Simulation summary

Sc$_3$Zn$_4$Si$_2$ [P$\bar{6}$2m, No. 189], (10$\bar{1}$0)-oriented surface, thickness t = 11.1 Å by HSE06 (remark: doubtful: it includes the strain energy of another functional's geometry) → E$_{surf}$ 1.58 J m⁻²
LaC$_8$ [P6/mmm, No. 191], (10$\bar{1}$1)-oriented surface, thickness t = 9.5 Å by PBEsol → workfunction 1.99 eV
Mg$_2$ZnSi, thin film exposing the (010) face, slab thickness of about 8 Å, indexed in the ordered cell, Mg atoms nearest the surface replaced with Al by PBEsol → workfunction 4.18 eV
Al$_8$Cu$_2$MoW [P312], Ga substituting for Al (next to 6 Al, 3 Cu and 3 W), substituted fraction x = 1/24 by vdW-DF3-opt1 → DOS within ~0.4 eV of E$_F$ 0.573 states/eV per atom
AuCu$_6$Ga [P$\bar{6}$m2, No. 187], neutral vacancy on the Cu sublattice (site 2 of 2), 24-atom simulation cell, with respect to the elemental phases by PBEsol → defect formation enthalpy ΔH$_f$ 0.94 eV
Ta$_2$Se, two-dimensional crystal by PBEsol → DOS within ~0.4 eV of E$_F$ 0.618 states/eV per atom
NbTe$_2$ [P6$_3$/mmc, No. 194], two-dimensional crystal, N = 2 layers by HISS → DOS within ~0.2 eV of E$_F$ 0.666 states/eV per atom
V$_2$B$_3$ [Cmcm, No. 63] by r2SCAN → DOS within ~0.4 eV of E$_F$ 0.378 states/eV per atom
RuRh$_2$Co [R$\bar{3}$m, No. 166], (11$\bar{2}$0)-oriented surface, thickness t = 7.9 Å by r2SCAN (remark: doubtful) → DOS within ~0.2 eV of E$_F$ 1.159 states/eV per atom, spin polarization near the Fermi level -12.80 %, max. atomic spin moment m$_s$ 2.180 μB
SrSe$_3$ [P$\bar{4}$2$_1$m, No. 113] by PBEsol (remark: doubtful) → directionally averaged hole effective mass (harmonic mean) 0.924 mₑ
Ca$_2$MgCu$_4$Ga$_3$ [C222, No. 21], Au dopant on a Cu site (site 2 of 3), substituted fraction x = 1/12 by PBEsol → ΔE$_{sub}$ -0.61 eV
NaGaO$_2$ [I$\bar{4}$2d, No. 122], (110)-oriented surface, thickness t = 7.3 Å by HSE06 → calculated direct gap E$_g$,dir 4.067 eV
CsKC$_2$ [Pnma, No. 62] by SG4 (remark: doubtful: it includes the strain energy of another functional's geometry) → formation energy 0.38 eV/atom
CaYIr$_4$ [F$\bar{4}$3m, No. 216], neutral H interstitial, supercell size: 24 atoms by OFR2 → DOS within ~0.4 eV of E$_F$ 0.744 states/eV per atom
CrRu2 [C2/m], (100) surface, 18.5 Å film by HSEsol → calculated bandgap energy 0.00 eV
Zr$_2$CuAs$_4$ [P$\bar{4}$m2, No. 115], neutral vacancy on the As sublattice (site 2 of 3), 28-atom simulation cell, with respect to the elemental phases by r2SCAN+rVV10+SOC (remark: doubtful: it includes the strain energy of another functional's geometry) → defect formation enthalpy ΔH$_f$ 0.45 eV
Y4RuIr2 [R-3m], neutral Y-on-Ru antisite, 28-atom cell, from the pure elements by MACE-MPA-0 (machine-learned potential) → defect formation enthalpy ΔH$_f$ 1.81 eV
Au$_3$CuIn [Pmmn, No. 59], (100)-oriented surface, thickness t = 8.3 Å by PBEsol → E$_{surf}$ 0.97 J m⁻²
LaCoBN [P4/nmm, No. 129], (100)-oriented surface, thickness t = 16.6 Å by MACE-MPA-0 (machine-learned potential) → E$_{surf}$ 1.72 J m⁻²
NbW$_2$Mo [Fm$\bar{3}$m, No. 225], Ta dopant on a Nb site, 12.5% Ta substitution by HISS → DOS within ~0.4 eV of E$_F$ 0.348 states/eV per atom
tellurobismuthite (Bi$_2$Te$_3$), two-dimensional crystal, N = 2 layers by HSE06 → VBM depth below vacuum 5.40 eV [lab value: Bi2Te3 (R-3m): ionisation energy = 5.3 eV (photoemission threshold)]
Mg$_2$TaPd$_9$ [P4/mmm, No. 123], Cd dopant on a Mg site, substituted fraction x = 1/8 by rev-vdW-DF2 (remark: doubtful: it includes the strain energy of another functional's geometry) → ΔE$_{sub}$ 0.79 eV
CuSn$_2$S$_4$ [Fd$\bar{3}$m, No. 227], neutral S on the Cu site, 28-atom simulation cell, with respect to the elemental phases by r2SCAN → defect formation enthalpy ΔH$_f$ 1.96 eV
In$_3$AlSb$_4$ [R3m, No. 160], P dopant on a Sb site (site 4 of 4), substituted fraction x = 1/16 by r2SCAN → a-axis length 4.540 Å, cell length c 44.45 Å, avg. dopant–NN distance (4 neighbors) 2.622 Å, relative change in mean atomic volume -1.901 %